FeAl2TeO8 (#65) was studied in r²SCAN+U, where its average Bader volume of Fe equals 6.7 Å^3, its average Bader volume of Al equals 3.2 Å^3, its average Bader volume of Te equals 8.2 Å^3 and its average Bader volume of O equals 11.6 Å^3.
Within DFT (r2SCAN), CaPt4In6 (P-6m2) is found to have an average Bader volume of Ca of 15.4 Å^3, an average Bader volume of Pt of 25.0 Å^3 and an average Bader volume of In of 18.9 Å^3.
In2SnBi2 (C2/m) was studied in r²SCAN+rVV10, where its average Bader volume of In equals 26.3 Å^3, its average Bader volume of Sn equals 28.7 Å^3 and its average Bader volume of Bi equals 32.1 Å^3.
Within DFT (r2SCAN), MgPd4Au (Cmmm) is found to have an average Bader volume of Mg of 5.3 Å^3, an average Bader volume of Pd of 16.8 Å^3 and an average Bader volume of Au of 20.5 Å^3.